Calculated properties

crystal; system; method; remark; result
hydroxylated hexagonal La2O3(0001), with 10.0 OH per nm²; "surface O atom (bonded to 3 La, and to Al of the adsorbate; 0.3 Å below the adsorbate-free surface's top heavy atom; one of 2 alike) beside the adsorbed product of the step O-H* + O-AlMe(OiPr)* → (O)2Al(OiPr)* + CH4 (earlier: AlMe2(OiPr) monomer binds at O-H and loses Me as CH4), coverage 0.83 per nm²"; r2SCAN ΔSCF on r2SCAN+rVV10 geometries; "its lab check passed, but had no case like this; one of several forms of this termination; the surface is metastable, as it has a lower form; the substrate's O line converged slowly; the product may have lower forms; a little less sure, as it converged slowly"; "E_B(O 1s) − E_B(substrate O 1s) 0.63 eV; final-state contribution to the O 1s core-level shift relative to the substrate peak 0.62 eV"
amorphous indium gallium oxide with an atomic In:Ga ratio of 2:1; O atom (neighbours Ga at 2.00 Å (which has 6 O), In at 2.09 Å (6 O), In at 2.14 Å (6 O), In at 2.24 Å (6 O)), defect-free, quenched sample 3; r2SCAN ΔSCF; "not checked against measurements; a learned potential made the glass"; ΔE_B(O 1s) with respect to the pristine-film O average -0.36 eV
amorphous Al2O3 with an orthorhombic Hf0.5Zr0.5O2(100) overlayer; "O atom (bonded to 1 Al at 1.77 Å, 1 Hf at 2.10 Å and 1 Zr at 2.10 Å; 4.8 Å from the defect's centre; 0.1 Å into the orthorhombic Hf0.5Zr0.5O2 from the interface) at interstitial O (charge -2; 3.4 Å into the amorphous Al2O3 from the interface) in a stack"; PBEsol ΔSCF on HSE06 geometries; "atoms' shifts narrowly missed their lab check; one small model of the interface; the alloy is an ordered stand-in; includes a wider rearrangement of the stack; a lower structure may be missing"; "O 1s core-level binding energy shift, referenced to the mean line inside orthorhombic Hf0.5Zr0.5O2 without the defect -0.29 eV; initial-state (ground-state) contribution to the O 1s CLS vs. the mean line in pristine orthorhombic Hf0.5Zr0.5O2 -0.73 eV; O 1s core-level shift due to final-state effects, taking as reference the mean line inside the defect-free orthorhombic Hf0.5Zr0.5O2 film 0.44 eV"
bare zinc-blende ZnS(110); "O atom (bonded to Mo, and to Zn of the surface; one of 2 alike) of intact adsorbed MoO2Cl2, coverage 0.82 per nm²"; PBEsol ΔSCF on r2SCAN+rVV10 geometries; "not checked against measurements; less sure, as electrons probably drifted into a level that the hole pulls down"; ΔBE(O 1s) vs. O bonded to Mo in MoO2Cl2(g) -1.69 eV
w-AlN; O–Sc complex (O_{N}–Sc_{Al}), charge -1, atom: O with 3 Al at 1.77 to 1.95 Å and 1 Sc at 2.08 Å, part of the defect; HSE06 ΔSCF on r2SCAN geometries; such values missed their lab check; ΔE_B(O 1s) relative to O_N (q = +1) -3.00 eV
amorphous gallium zinc oxide with an atomic Ga:Zn ratio of 5:1; "O atom (neighbours Ga at 1.90 Å (which has 4 O), Ga at 1.94 Å (4 O), Zn at 2.00 Å (4 O), Zn at 2.22 Å (4 O); 2.38 Å from the defect) at an O vacancy with one H 2.4 Å away (charge -1; as H on metal; the missing O was bonded to 3 Ga; the metals nearest to the vacant site are Ga at 1.5 Å, Ga at 1.7 Å, Ga at 2.1 Å, Ga at 3.1 Å and Zn at 3.4 Å)"; HSE06 ΔSCF on r2SCAN geometries; "not checked against measurements; a learned potential made the glass; metals trap two of the electrons; without the cell's charged background, about 0.2 eV higher per unit of positive charge"; ΔE_B(O 1s) with respect to the pristine-film O average -0.69 eV
amorphous In-Zn oxide (In:Zn = 2:1); "O atom (neighbours In at 2.09 Å (which has 5 O), In at 2.15 Å (6 O), In at 2.18 Å (5 O), In at 2.31 Å (6 O); 2.48 Å from the defect) at an O vacancy (charge +2; the missing O was bonded to 4 In; nearest metals In at 2.1 Å, In at 2.3 Å, In at 2.5 Å, In at 2.6 Å and In at 3.3 Å)"; r2SCAN ΔSCF; "not checked against measurements; a learned potential made the glass; without the cell's charged background, about 0.2 eV higher per unit of positive charge"; ΔE_B(O 1s) with respect to the pristine-film O average 0.12 eV
m-ZrO2; Ga–F complex (Ga_{Zr}–F_{i}), charge 0, on the O site with 3 Zr at 2.05 to 2.16 Å, atom: O with 1 Ga at 2.00 Å and 3 Zr at 2.23 to 2.36 Å, 2.0 Å from the defect; r2SCAN ΔSCF; such values missed their lab check; "oxygen 1s core-electron binding energy minus its value at the same site in the defect-free lattice 0.10 eV; O 1s core-level shift with respect to the site-averaged pristine bulk value 0.32 eV; initial-state component of the oxygen 1s XPS chemical shift, referenced to the same crystallographic site in the defect-free host 0.18 eV; ΔE_B(O 1s) due to final-state effects (vs. the same site in the pristine host) -0.08 eV"
Hf0.5Zr0.5O2/SiO2 on Si(001); "O atom (bonded to 1 H at 0.98 Å, 1 Zr at 2.25 Å and 2 Hf at 2.27 Å; bonded to the added H; 4.4 Å into the amorphous Hf0.5Zr0.5O2 from the SiO2/Hf0.5Zr0.5O2 interface nearest the channel's upper face) at interstitial H (charge +1; 4.9 Å into the amorphous Hf0.5Zr0.5O2 from the SiO2/Hf0.5Zr0.5O2 interface nearest the channel's upper face) in a stack"; r2SCAN ΔSCF on HSE06 geometries; "atoms' shifts narrowly missed their lab check; one small model of the interface; a final state kept from drawing electrons into an empty level; without the defect, a final state kept from drawing electrons into an empty level"; defect-induced shift in the O 1s binding energy of the same atom 2.20 eV
amorphous In-Ga-Zn oxide (In:Ga:Zn = 3:1:1); "O atom (neighbours Ga at 1.91 Å (which has 4 O), Zn at 2.05 Å (4 O), In at 2.27 Å (5 O), In at 2.32 Å (5 O); 2.73 Å from the defect) at an O vacancy (charge 0; the missing O was bonded to 3 In; nearest metals In at 1.7 Å, In at 1.9 Å, In at 2.0 Å, In at 3.6 Å and Zn at 3.7 Å)"; r2SCAN ΔSCF; "not checked against measurements; a learned potential made the glass"; ΔE_B(O 1s) with respect to the pristine-film O average 0.20 eV
O-covered W(110) (0.50 ML, threefold sites, 2×1); "O atom (in O2Ru; bonded to Ru, and to 2 W of the surface) of reacted RuO4 (split into O2Ru (on W) and 2 × O (on W)), coverage 0.88 per nm²"; RPBE ΔSCF on r2SCAN+rVV10 geometries; "not checked against measurements; other products may be lower"; O 1s binding energy shift relative to O bonded to Ru in gas-phase RuO4 (work function of the adsorbate-free surface added) -4.16 eV
amorphous In-Ga-Zn oxide (In:Ga:Zn = 1:3:6); "O atom (of a hydroxyl; neighbours Ga at 2.00 Å (which has 5 O), Zn at 2.10 Å (4 O), Zn at 2.15 Å (3 O); H at 0.987 Å; 0.99 Å from the defect) at interstitial H (charge -1; as a hydroxyl; nearest metals Zn at 2.6 Å, Zn at 2.6 Å, Zn at 2.6 Å, Ga at 2.6 Å and Zn at 2.8 Å)"; LAK ΔSCF on r2SCAN geometries; "a learned potential made the glass; it may ionize in a larger cell; metals trap two of the electrons, and in HSE06 such forms are almost never as stable as charge +1; includes a lasting rearrangement of the glass; without the cell's charged background, about 0.2 eV higher per unit of positive charge"; ΔE_B(O 1s) with respect to the pristine-film O average 0.90 eV
In-Ga-Zn oxide (amorphous, 3:1:2 metal atomic ratio); "O atom (neighbours Ga at 1.98 Å (which has 4 O), Zn at 2.11 Å (4 O), In at 2.12 Å (5 O), Ga at 2.22 Å (5 O); 2.39 Å from the defect) at an O vacancy (charge 0; the missing O was bonded to 3 In and 1 Ga; nearest metals In at 1.5 Å, Ga at 1.8 Å, In at 2.3 Å, In at 2.4 Å and Zn at 3.0 Å)"; LAK ΔSCF on r2SCAN geometries; "not checked against measurements; a learned potential made the glass; it may ionize in a larger cell"; ΔE_B(O 1s) with respect to the pristine-film O average -0.04 eV
hydroxyl-covered monoclinic HfO2(-111) with OH densities of 2.3 nm⁻² (terminal) and 2.3 nm⁻² (bridging); "O atom (in C12H27HfO3; bonded to C and Hf) of the adsorbed product of the step O-H* + Hf(OtBu)4 → O-Hf(OtBu)3* + tBuOH, coverage 0.76 per nm²"; PBEsol ΔSCF on r2SCAN+rVV10 geometries; "not checked against measurements; the product may have lower forms"; core-level O 1s binding-energy shift (relative to O bonded to C and Hf in gaseous Hf(OtBu)4) -0.04 eV
amorphous SiO2 with an amorphous HfO2 overlayer; "O atom (bonded to 3 Hf at 2.06 to 2.11 Å; 3.9 Å from the defect's centre; 2.1 Å into the amorphous HfO2 from the interface) at interstitial H (charge +1; 5.8 Å into the amorphous HfO2 from the interface) in a stack"; PBEsol ΔSCF on HSE06 geometries; "atoms' shifts narrowly missed their lab check; one small model of the interface"; "defect-induced shift in the O 1s binding energy of the same atom 0.00 eV; O 1s initial-state shift referenced to the same atom without the defect 0.03 eV; final-state contribution to the O 1s core-level shift relative to the same atom without the defect -0.03 eV"
In-Ga-Zn oxide (amorphous, 2:3:1 metal atomic ratio); "O atom (neighbours Ga at 1.85 Å (which has 5 O), In at 2.09 Å (4 O), In at 2.12 Å (6 O); 3.87 Å from the defect) at interstitial H (charge -1; as H on metal; nearest metals Ga at 1.6 Å, In at 2.0 Å, Zn at 3.0 Å, Ga at 3.1 Å and In at 3.5 Å)"; HSE06 ΔSCF on r2SCAN geometries; "not checked against measurements; a learned potential made the glass; usually not the lowest form at this charge; includes a lasting rearrangement of the glass; without the cell's charged background, about 0.2 eV higher per unit of positive charge"; ΔE_B(O 1s) with respect to the pristine-film O average -0.68 eV